Computed values

WTaGe2Si2(010) surface (Amm2), 9.3 Å film by PBEsol => avg. NN distance r_NN 2.590 Å, vertical distance between the film's topmost and bottommost nuclei 7.484 Å, shortest interatomic distance d_min 2.518 Å